{"compound": "Cr2TiO5", "space_group": "C2/c", "system": "pair: Cr Ti", "method": "a learned potential, in random cells that it relaxed and DFT didn't", "ordering energy by a learned potential, in cells that it relaxed and DFT didn't [meV per atom]": -12}
{"compound": "ordered CdTe0.75Se0.25", "space_group": "I-42m", "system": "pair: Se Te", "method": "a learned potential, in random cells that it relaxed and DFT didn't", "ordering energy by a learned potential, in cells that it relaxed and DFT didn't [meV per atom]": 2}